[PBE0] GaLuIn2O6 [R3, no. 146] (remark: doubtful: it includes the strain energy of another functional's geometry): ΔE_mix vs. R3 GaIn3O6 and R3 GaLu3O6 = 4.562 meV/atom